DFT results

## wurtzite GaN co-doped with Zn (16.7% of cation sites) and Ge (16.7% of cation sites), σ = 0, Ga32Zn8Ge8N48 SQS (one configuration), homogeneous P reversal, wurtzite → h-BN-like → inverted wurtzite
HSE06 on r2SCAN+rVV10 geometries results
calculated band gap (at the transition state): 2.03 eV